Computed values

O_i near the amorphous SiO2/amorphous InGaZnO4 interface, model 2 (1.9 Å into the amorphous SiO2 from interface 2, bonded to 1 O at charge +1, bonded to 1 In + 1 Si at charge -2) was studied in HSE06 hybrid DFT (remark: one site in one model; includes a wider rearrangement of the stack; the defect moves or rebonds away from this site; not converged with the cell's size; this method missed its lab check), where its transition level above valence band of amorphous InGaZnO4 (0/-2) equals 1.60 eV, its transition level below conduction band of amorphous InGaZnO4 (0/-2) equals 1.03 eV, its transition level above valence band of amorphous SiO2 (0/-2) equals 2.43 eV and its transition level below conduction band of amorphous SiO2 (0/-2) equals 5.04 eV.